cubic double perovskite Sr2AlSbO6 by HSE06 → calculated direct band gap 4.24 eV, D_calc 5.97 g/cm³, energy above the lowest-energy combination of other phases -3 meV atom⁻¹
ordered Ga0.75Al0.25P (space group Pmn2_1, #31) by HSEsol → average volume per atom 20.0 Å³ per atom
AcTiO3 (space group Pnma, #62) by r2SCAN → average volume per atom 12.9 Å³ per atom
Sc3In3Te4I4 (space group R3m, #160) by r²SCAN+rVV10 → shear modulus G 12 GPa, elastic modulus 32 GPa
Pb3ZnO4 (space group P2_13, #198) by HSE06 → average volume per atom 22.1 Å³ per atom
Lu2NiP2 (space group P-4m2, #115) by r2SCAN → ΔH_f -1.37 eV atom⁻¹
Ta2NbB2 (space group Cmmm) by r2SCAN → √⟨v_F²⟩ 6.38 10⁵ m/s, ω_p (E ∥ a) 4.18 eV, b-axis plasma frequency 4.13 eV, ω_p,c 5.39 eV
Pt16Sn16S15 (space group P1, #1) by r2SCAN → net magnetic moment μ 0.00 μB/atom
(110)-oriented Sr4SiAs4 surface (space group P-43n, #218) by r²SCAN+rVV10 → ionization potential 3.14 eV
Li5Ir4H (space group P6_3/mmc, #194) by r²SCAN+rVV10, from the Fermi surface → average Drude plasma frequency 6.91 eV
NaLi2Zr3Se4S2 (space group Fddd), (130) surface by r2SCAN → E_surf 0.40 J/m²
Li2Ti4O9 (space group P2_1/m, #11) by HSE06 → calculated bandgap 4.88 eV
La2Bi3Te (space group P4mm, #99) by r²SCAN+rVV10 (remark: the magnetic order is undecided) → net magnetic moment μ 0.00 μB/atom
Cs6TlGaSb4 (space group Cm), (001) surface by r2SCAN → E_surf 0.14 J/m²
Sc18C2O6N9H (space group Pmmm, #47) by r2SCAN → net magnetic moment μ 0.00 μB/atom
YHf2N2 (space group R-3m, #166) by r2SCAN → average volume per atom 15.1 Å³ per atom
Nd7Mn9O28 (space group Pm, #6), temperature: 300 by Boltzmann equation in r²SCAN+U → r2SCAN+U average phonon linewidth-to-frequency ratio at 300 K 3.4 %, κ_C/(κ_P + κ_C) at T = 300 K (r2SCAN+U phonon BTE) 33.09 %
(110)-oriented Li3SnGe2 surface (space group I4_1/a, #88) by r²SCAN+rVV10 → E_surf 0.66 J/m²
(10-1)-oriented Sc9Ti4N14 surface (space group P-1, #2) by r2SCAN → E_surf 1.55 J/m²
α-MoO3 by r²SCAN+U → shear modulus G 39 GPa, elastic modulus 90 GPa
CuHgZnGaSeS3 (space group P1, #1) by r2SCAN → compression modulus 72 GPa
TiF2 (space group P6_3/mmc, #194) by GW (G₀W₀@r²SCAN) → calculated bandgap 2.13 eV
Zr4BN (space group Imma, #74) by r2SCAN → compression modulus 125 GPa
Ba4YBi2TaO12 (space group P2/m, #10), gap: HSE06, wavelength: 589, thickness: 500 by r²SCAN with independent particles and HSE06's gap, where absorption reaches 1 per μm (remark: by direct transitions alone, 0.93 eV above the indirect gap) → absorption onset (α = 1 μm⁻¹) 2.65 eV